formula	symmetry	case	functional	remark	result
rhombohedral Al1 In2 O6 Sc1	R3, #146	+1% [1-100] uniaxial strain	PBEsol	-	mean transverse strain -0.325 %
rutile MoO2	P42/mnm	-	optB86b-vdW	-	net magnetic moment 0.6 μB/atom
hexagonal Mo1 S2 Se2 W1	P-6m2, #187	+1% [1-100] uniaxial strain	GFN1-xTB (tight binding)	-	lowest optical phonon at the zone centre (negative if imaginary) 19.97 cm⁻¹
rhombohedral Hf1 Nb1 O4	R-3m, #166	-	RPBE+U	-	calculated band gap 0.0 eV
monoclinic Al2 I2 P2 Zn1	C2, #5	under biaxial strain of +1% in the (001) plane	PBE	-	mean electron effective mass 0.46 m_e
rhombohedral Al1 Cd2 Nb1 S6	R3, #146	under biaxial strain of +1.5% in the (11-20) plane, other dimensions fixed	PBE	doubtful	hole mass (harmonic mean over directions) 0.415 m_e
rhombohedral Co1 Ge4 Ni3	R3, #146	-	PBE	-	density of states within about 0.2 eV of the Fermi level 0.586 states/eV per atom
Zr2WMoS8	P3m1	+1.5% uniaxial strain along [1-100], other dimensions held	LDA	doubtful	density of states within about 0.4 eV of the Fermi level 0.159 states/eV per atom
Li2SeP	R-3m	on the lattice of Ag2SeP	PBE	-	density of states within about 0.2 eV of the Fermi level 0.796 states/eV per atom; mean Fermi velocity 3.986 10⁵ m/s
tetragonal Pb2 S3 Sn1	I4/mmm, #139	+1.5% axial strain along [001] at fixed cross-section	PBEsol	doubtful: the gap is so narrow that the bands may be crossed or inverted	calculated smallest direct gap 0.025 eV
tetragonal Hf1 O9 Pb3 Ti2	P4/mmm, #123	-	AM05	doubtful	hole mass (harmonic mean over directions) 1.642 m_e
Tl	P63/mmc	-	PET-OMat-S (machine-learned potential)	without LO-TO splitting	highest zone-center phonon frequency 72 cm-1